DFT results

formula; case; method; remark; result
reaction Ru(cyclo[C(CHCH3)CHCHCHCH])(dmpd)* → Ru(dmpd)* + cyclo[C(CHCH3)CHCHCHCH]* on Ru(0001); dmpd: 2,4-dimethylpentadienyl; harmonic transition-state theory on optB88-vdW//rev-vdW-DF2; "the same calculation in rev-vdW-DF2 missed its lab check on barriers; an adsorbate's ring lies on the surface, and has nearly left its metal"; "log10 of the forward rate constant in s⁻¹ (200 °C) 6.5; log10 of the forward rate constant in s⁻¹ (300 °C) 7.7; log10 of the forward rate constant in s⁻¹ (400 °C) 8.5"
the reaction CCHCHCHCC* + O* → CCCHCHCC* + OH* on Ir(100); -; harmonic transition-state theory on optB88-vdW//rev-vdW-DF2; the same calculation in rev-vdW-DF2 missed its lab check on barriers; "log10 of the forward rate constant in s⁻¹ (200 °C, per site at unit coverages) -1.8; log10 of the forward rate constant in s⁻¹ (300 °C, per site at unit coverages) 0.9; log10 of the forward rate constant in s⁻¹ (400 °C, per site at unit coverages) 2.9; log10 of the backward rate constant in s⁻¹ (300 °C, per site at unit coverages) -2.1"
formation of Mo(PF3)2* and NH3* from Mo(NH3)(PF3)2* on the Mo/N-terminated (001) facet of β-phase Mo2N; -; harmonic transition-state theory on r²SCAN+rVV10//rev-vdW-DF2; the same calculation in rev-vdW-DF2 missed its lab check on barriers; "log10 of the forward rate constant in s⁻¹ (200 °C) 4.9; log10 of the forward rate constant in s⁻¹ (300 °C) 6.3; log10 of the forward rate constant in s⁻¹ (400 °C) 7.4"
the reaction Al(C2H5)3* → Al(C2H5)2* + C2H5* on Al-terminated Al3Ti(110) precovered with 10.0 Cl per nm²; 1.4 nm² cell; harmonic transition-state theory on rev-vdW-DF2; "this method missed its lab check on clean surfaces' barriers; the surface itself rearranges; the layer has a lower arrangement that the search missed; may include a further rebuilding of the surface; no saddle was found on the path; may be too fast, as any rise to the separated fragments isn't counted"; "log10 of the forward rate constant in s⁻¹ (200 °C) 7.5; log10 of the forward rate constant in s⁻¹ (300 °C) 8.8; log10 of the forward rate constant in s⁻¹ (400 °C) 9.8"
the reaction Al(N(CH3)2)3* → Al(N(CH3)2)2* + N(CH3)2* on Al/Sc-terminated Al3Sc(111) precovered with 2.0 Me-amd per nm²; 2.03 nm² cell, Me-amd: N,N'-dimethylacetamidinate; harmonic transition-state theory on RPBE//rev-vdW-DF2; "may be too fast, as any rise to the separated fragments isn't counted; the reactant is unbound in this method, so this means little"; "log10 of the forward rate constant in s⁻¹ (200 °C) 5.2; log10 of the forward rate constant in s⁻¹ (300 °C) 6.6; log10 of the forward rate constant in s⁻¹ (400 °C) 7.6"
dissociation of adsorbed RuCl4 into RuCl3* and Cl* on Al-terminated RuAl(100) bearing 6.5 CH3 per nm²; surface cell area 1.07 nm²; harmonic transition-state theory on optB88-vdW//rev-vdW-DF2; "the same calculation in rev-vdW-DF2 missed its lab check on clean surfaces' barriers; the layer rearranges into a higher form than its reference, and a lower one may exist; may be too fast, as any rise to the separated fragments isn't counted"; "log10 of the forward rate constant in s⁻¹ (200 °C) 10.0; log10 of the forward rate constant in s⁻¹ (300 °C) 10.5; log10 of the forward rate constant in s⁻¹ (400 °C) 10.9; log10 of the reaction probability per collision from the gas (300 °C, if the layer doesn't block it) 0.0"
decomposition of surface-bound N2H4 to surface-bound NH2NH and H on Mo(110) with 4.5 coadsorbed N(CH3)2 per nm²; surface cell area 1.12 nm²; harmonic transition-state theory on r²SCAN+rVV10//rev-vdW-DF2; "the same calculation in rev-vdW-DF2 missed its lab check on clean surfaces' barriers; the layer rearranges into a higher form than its reference, and a lower one may exist"; "log10 of the forward rate constant in s⁻¹ (200 °C) 9.5; log10 of the forward rate constant in s⁻¹ (300 °C) 9.9; log10 of the forward rate constant in s⁻¹ (400 °C) 10.3; log10 of the backward rate constant in s⁻¹ (300 °C, per site at unit coverages) -1.6"
the reaction NiCp2* → Ni(cyclo[CCHCHCHCH])(Cp)* + H* on Ni/Si-terminated NiSi(111) precovered with 7.8 Ni per nm²; 1.54 nm² cell; harmonic transition-state theory on optB88-vdW//rev-vdW-DF2; "the same calculation in rev-vdW-DF2 missed its lab check on clean surfaces' barriers; an adsorbate's ring lies on the surface, and has nearly left its metal; the barrier may be far too high, as the path may not begin at the reactant's lowest pose; may be too fast, as any rise to the separated fragments isn't counted"; "log10 of the forward rate constant in s⁻¹ (200 °C) 1.2; log10 of the forward rate constant in s⁻¹ (300 °C) 3.3; log10 of the forward rate constant in s⁻¹ (400 °C) 4.9"
the reaction CH3Br* → CH3* + Br* on Al-terminated D023-ZrAl3(110); -; harmonic transition-state theory on RPBE//rev-vdW-DF2; -; "log10 of the forward rate constant in s⁻¹ (200 °C) 11.7; log10 of the forward rate constant in s⁻¹ (300 °C) 12.0; log10 of the forward rate constant in s⁻¹ (400 °C) 12.2; log10 of the backward rate constant in s⁻¹ (300 °C, per site at unit coverages) -4.9; log10 of the reaction probability per collision from the gas (300 °C) -2.8"
Si2Cl6* → SiCl2SiCl3* + Cl* on Si-terminated Mo3Si(110) with 8.9 Si/nm² preadsorbed; surface cell area 1.35 nm²; harmonic transition-state theory on rev-vdW-DF2; "this method missed its lab check on clean surfaces' barriers; the saddle is mainly another motion than the bond's breaking; may be too fast, as any rise to the separated fragments isn't counted"; "log10 of the forward rate constant in s⁻¹ (200 °C) 6.9; log10 of the forward rate constant in s⁻¹ (300 °C) 7.8; log10 of the forward rate constant in s⁻¹ (400 °C) 8.4; log10 of the reaction probability per collision from the gas (300 °C) -4.4"
reaction Hf(CH3O)(MeCp)(CH3)* → Hf(MeCp)(CH3)* + CH3O* on Si-terminated HfSi(210) (axes b < c < a); -; harmonic transition-state theory on r²SCAN+rVV10//rev-vdW-DF2; the same calculation in rev-vdW-DF2 missed its lab check on barriers; "log10 of the forward rate constant in s⁻¹ (200 °C) -2.2; log10 of the forward rate constant in s⁻¹ (300 °C) 0.4; log10 of the forward rate constant in s⁻¹ (400 °C) 2.3; log10 of the backward rate constant in s⁻¹ (300 °C, per site at unit coverages) 5.4"
Rh(cod)* → Rh* + cod* on Rh(100); cod: 1,5-cyclooctadiene; harmonic transition-state theory on rev-vdW-DF2; "this method missed its lab check on barriers; the path may rise further; only an estimate, as no saddle converged"; "log10 of the forward rate constant in s⁻¹ (200 °C) -2.7; log10 of the forward rate constant in s⁻¹ (300 °C) 0.0; log10 of the forward rate constant in s⁻¹ (400 °C) 1.9; log10 of the backward rate constant in s⁻¹ (300 °C, per site at unit coverages) 2.9"
surface reaction Ti(NH2)(HI)I2_ads → Ti(NH2)I2_ads + HI_ads at the N/Ti-terminated (100) surface of TiN; -; harmonic transition-state theory on rev-vdW-DF2; "this method missed its lab check on barriers; a bond is so stretched that an adsorbate may be little more than its pieces; no saddle was found on the path"; "log10 of the forward rate constant in s⁻¹ (200 °C) 12.1; log10 of the forward rate constant in s⁻¹ (300 °C) 12.4; log10 of the forward rate constant in s⁻¹ (400 °C) 12.6"
the reaction Si(CH3)(OC(CH3)(CHC(CH3)(O)))* → SiOC(CH3)(CHC(CH3)(O))* + CH3* on Pt(111); -; harmonic transition-state theory on rev-vdW-DF2; "this method missed its lab check on barriers; the barrier may be too low, as DFT didn't follow the whole path"; "log10 of the forward rate constant in s⁻¹ (200 °C) -1.9; log10 of the forward rate constant in s⁻¹ (300 °C) 0.5; log10 of the forward rate constant in s⁻¹ (400 °C) 2.3; log10 of the backward rate constant in s⁻¹ (300 °C, per site at unit coverages) 5.4"
surface reaction Al(C2H5)Cl* → Al(C2H5)* + Cl* over θ-CuAl2(101) (Al/Cu termination); -; harmonic transition-state theory on RPBE//rev-vdW-DF2; the surface itself rearranges; "log10 of the forward rate constant in s⁻¹ (200 °C) 9.4; log10 of the forward rate constant in s⁻¹ (300 °C) 9.9; log10 of the forward rate constant in s⁻¹ (400 °C) 10.2; log10 of the backward rate constant in s⁻¹ (300 °C, per site at unit coverages) 9.2"
Si3H8* → SiH3SiH2* + SiH3* step on Si-terminated tetragonal-phase MoSi2(112) at an Cl pre-coverage of 8.1 nm⁻²; surface cell area 1.24 nm²; harmonic transition-state theory on r²SCAN+rVV10//rev-vdW-DF2; "the same calculation in rev-vdW-DF2 missed its lab check on clean surfaces' barriers; the surface itself rearranges; the layer has a lower arrangement that the search missed; the layer rearranges into a higher form than its reference, and a lower one may exist; may include a further rebuilding of the surface; DFT didn't follow the whole path"; "log10 of the forward rate constant in s⁻¹ (200 °C) -19.2; log10 of the forward rate constant in s⁻¹ (300 °C) -13.8; log10 of the forward rate constant in s⁻¹ (400 °C) -10.0"
dissociation of adsorbed Al(N(CH3)2)2I into adsorbed Al(N(CH3)2)2 and adsorbed I on Al/Cu-terminated η2-CuAl(001), indexed with b < c < a; -; harmonic transition-state theory on r²SCAN+rVV10//rev-vdW-DF2; the same calculation in rev-vdW-DF2 missed its lab check on barriers; "log10 of the forward rate constant in s⁻¹ (200 °C) 6.3; log10 of the forward rate constant in s⁻¹ (300 °C) 7.5; log10 of the forward rate constant in s⁻¹ (400 °C) 8.3; log10 of the backward rate constant in s⁻¹ (300 °C, per site at unit coverages) 6.4; log10 of the reaction probability per collision from the gas (300 °C) 0.0"
CH3NC(CH3)NCH2(ads) → CH3NC(CH3)NCH(ads) + H(ads) on CoSi2(110) with mixed Co/Si termination; -; harmonic transition-state theory on optB88-vdW//rev-vdW-DF2; the same calculation in rev-vdW-DF2 missed its lab check on barriers; "log10 of the forward rate constant in s⁻¹ (200 °C) 4.2; log10 of the forward rate constant in s⁻¹ (300 °C) 5.7; log10 of the forward rate constant in s⁻¹ (400 °C) 6.9; log10 of the backward rate constant in s⁻¹ (300 °C, per site at unit coverages) 9.6; log10 of the reaction probability per collision from the gas (300 °C) 0.0"
the reaction Al(CH3)3* → Al(CH3)2* + CH3* on Al/Co-terminated CoAl(110) precovered with 3.3 CH2CHCH2 per nm²; 0.91 nm² cell; harmonic transition-state theory on rev-vdW-DF2; "this method missed its lab check on clean surfaces' barriers; only an estimate, as no saddle converged; DFT didn't follow the whole path"; "log10 of the forward rate constant in s⁻¹ (200 °C) 6.6; log10 of the forward rate constant in s⁻¹ (300 °C) 7.5; log10 of the forward rate constant in s⁻¹ (400 °C) 8.2; log10 of the backward rate constant in s⁻¹ (300 °C, per site at unit coverages) -2.3; log10 of the reaction probability per collision from the gas (300 °C, if the layer doesn't block it) -4.9"
the reaction SiBrI3* → SiBrI2* + I* on Si-terminated Mo5Si3(110); -; harmonic transition-state theory on r²SCAN+rVV10//rev-vdW-DF2; "the same calculation in rev-vdW-DF2 missed its lab check on barriers; the barrier may be too low, as DFT didn't follow the whole path"; "log10 of the forward rate constant in s⁻¹ (200 °C) 8.5; log10 of the forward rate constant in s⁻¹ (300 °C) 9.3; log10 of the forward rate constant in s⁻¹ (400 °C) 9.8; log10 of the backward rate constant in s⁻¹ (300 °C, per site at unit coverages) 4.8; log10 of the reaction probability per collision from the gas (300 °C) 0.0"
the reaction Si2H6* → SiH3SiH2* + H* on Si-terminated tetragonal WSi2(112) precovered with 9.6 CO per nm²; 1.24 nm² cell; harmonic transition-state theory on rev-vdW-DF2; "this method missed its lab check on clean surfaces' barriers; the surface itself rearranges; the layer rearranges into a lower form than its reference; an adsorbed state may be short-lived; the layer has a lower arrangement that the search missed; counts from the reactant's rearranged layer; the search may have missed a lower arrangement of the layer; may include a further rebuilding of the surface; the layer is metastable"; "log10 of the forward rate constant in s⁻¹ (200 °C) -6.2; log10 of the forward rate constant in s⁻¹ (300 °C) -3.0; log10 of the forward rate constant in s⁻¹ (400 °C) -0.7"
the reaction Sc(N(CH3)2)3* → Sc(N(CH3)2)2* + N(CH3)2* on Sc/Si-terminated ScSi(010) (axes c < a < b); -; harmonic transition-state theory on r²SCAN+rVV10//rev-vdW-DF2; the same calculation in rev-vdW-DF2 missed its lab check on barriers; "log10 of the forward rate constant in s⁻¹ (200 °C) 2.3; log10 of the forward rate constant in s⁻¹ (300 °C) 4.2; log10 of the forward rate constant in s⁻¹ (400 °C) 5.5; log10 of the backward rate constant in s⁻¹ (300 °C, per site at unit coverages) 10.8; log10 of the reaction probability per collision from the gas (300 °C) 0.0"
reaction Zr(CH3O)(MeCp)2(CH3)* → Zr(CH3O)(MeCp)2* + CH3* on Si-terminated ZrSi2(021) (axes c < a < b); -; harmonic transition-state theory on optB88-vdW//rev-vdW-DF2; "the same calculation in rev-vdW-DF2 missed its lab check on barriers; only an estimate, as no saddle converged"; "log10 of the forward rate constant in s⁻¹ (200 °C) 11.3; log10 of the forward rate constant in s⁻¹ (300 °C) 11.8; log10 of the forward rate constant in s⁻¹ (400 °C) 12.1; log10 of the backward rate constant in s⁻¹ (300 °C, per site at unit coverages) 3.1; log10 of the reaction probability per collision from the gas (300 °C) 0.0"
reaction Al(acac)(CH3)2* → Al(acac)(CH3)* + CH3* on Al-terminated Ni2Al3(10-11); acac: acetylacetonate; harmonic transition-state theory on r²SCAN+rVV10//rev-vdW-DF2; the same calculation in rev-vdW-DF2 missed its lab check on barriers; "log10 of the forward rate constant in s⁻¹ (200 °C) 8.4; log10 of the forward rate constant in s⁻¹ (300 °C) 9.1; log10 of the forward rate constant in s⁻¹ (400 °C) 9.5; log10 of the backward rate constant in s⁻¹ (300 °C, per site at unit coverages) 6.1; log10 of the reaction probability per collision from the gas (300 °C) 0.0"